Calculated properties

wurtzite GaN (P63mc), Mg on Ga's site next to Si on Ga's site, charge 0, C1 symmetry, local vibrational mode: the highest of 9, mainly a stretch of N-Si; PBEsol at r2SCAN's lattice; harmonic wavenumber 818 cm-1
NH$_{2}$/NH-terminated β-Si$_{3}$N$_{4}$(0001) (6.0 NH$_{2}$ nm⁻², 6.0 NH nm⁻²), band of the N-H stretch of hydrogen-bonded NH bonded to two Si (one mode per cell) at the reacting site after the step N-H* + HfBr4 → N-HfBr3* + HBr, A$_{cell}$ = 1.5 nm²; rev-vdW-DF2 (remark: such values missed their lab check in r2SCAN+rVV10; the product may have lower forms); harmonic wavenumber 2968 cm-1
zinc-blende ZnS(110) with 1 ML of H$_{2}$S (one per surface Zn), one-third dissociated into SH and H, band of the Hf-Cl stretch of Cl bonded to Hf (mixed with the Zn-S stretch of SH bonded to Hf and Zn; one mode per cell) at the reacting site after the step S-H* + HfCl4 → S-HfCl3* + HCl, A$_{cell}$ = 1.2 nm²; DFT (PBEsol) (remark: the product may have lower forms); harmonic wavenumber 312 cm-1
SiO$_{2}$(101) (α-cristobalite, 4.9 single silanols/nm²), band of the twist of CH2 bonded to C and Mo (mixed with the rock of CH3 bonded to C; one mode per cell) at the reacting site after the step O-MoCl4* + AlEt3 → O-MoEtCl3* + AlEt2Cl (earlier: MoCl5 binds at O-H and loses Cl as HCl), A$_{cell}$ = 1.6 nm²; rev-vdW-DF2 (remark: such values missed their lab check in r2SCAN+rVV10; the product may have lower forms); harmonic wavenumber 867 cm-1
Si(110) slab with H atoms on the remaining surface sites, gain peak (mostly the Si-H stretch of SiH2 bonded to Ge and Si) in the infrared difference spectrum (after less before, reacting groups only, field normal to the surface, 20 cm-1 line width) of the step Si2H6(g) → Si2H5* + H* (at two bonded surface atoms (bare Si and bare Ge)), A$_{cell}$ = 1.3 nm²; r2SCAN+rVV10 (remark: the product may have lower forms); harmonic wavenumber 2158 cm-1
bare Ir(111), band of the bend of IrH bonded to 9 Ir (the higher in wavenumber of 2 such; one mode per cell) at the reacting site before the step C5H5* + H* → CpH (earlier: CpH dissociates at a bond to H), 1.0 nm² cell; r2SCAN+rVV10 (remark: such values missed their lab check in r2SCAN+rVV10); harmonic wavenumber 506 cm-1; harmonic wavenumber with D in place of H 358 cm-1
(2×2)-O/Ru(0001), 0.25 ML in hcp hollow sites, band of the rock of CH3 bonded to Pt (mixed with the bend of CH bonded to two C and Pt; 5 modes per cell) at the reacting site after the step Pt(MeCp)Me3 → Pt(MeCp)Me2* + Me*, A$_{cell}$ = 1.0 nm²; DFT (PBEsol) (remark: such values missed their lab check in r2SCAN+rVV10; the product may have lower forms); harmonic wavenumber (intensity-weighted mean) 806 cm-1
amorphous Ta$_{2}$O$_{5}$ slab bearing 4.7 OH per square nanometer of surface, band of the Ta-O stretch of OH bonded to Ta (the lower in wavenumber of 2 such; one mode per cell), A$_{cell}$ = 1.3 nm²; r2SCAN+rVV10 (remark: such values missed their lab check in r2SCAN+rVV10; one small patch, and a learned potential made the glass; less sure, as it couples to atoms that were held); harmonic wavenumber 576 cm-1; harmonic wavenumber with D in place of H 571 cm-1